Calculated properties

[DFT-HSE06] amorphous arsenic-antimony-selenium (10 at.% As, 9 at.% Sb and 81 at.% Se) (remark: a learned potential made the glass; the network and its density may be an artifact of the potential): calculated E_gap (excl. tail states) = 2.153 eV